Calculated properties

When the reaction ethanedithiol → C2H5S2* + H* (by S-H scission, opening one of the surface's Si-O bonds; ethanedithiol = 1,2-ethanedithiol) on amorphous SiO2 with 4.1 OH per nm² (1.45 nm² cell) is calculated with r2SCAN+rVV10 (remark: one patch of a glass that a learned potential made; the slab has a lower form), the H-O distance at the transition state (a bond that the reaction forms) is 1.24 Å, the S-Si distance at the transition state (a bond that the reaction forms) is 2.38 Å, the S-H distance at the transition state (a bond that the reaction breaks) is 1.60 Å, the O-Si distance at the transition state (a bond that the reaction breaks) is 1.83 Å and the lower bound on the transition state's imaginary frequency is 941 cm-1.